PdBa₂GeO₆ in Fm3̄m, cubic, (210) surface by r²SCAN+rVV10 => workfunction 4.9 eV
Ru₃La₂Ge₅ in Ibam, orthorhombic, (011) surface by r2SCAN meta-GGA => workfunction 3.9 eV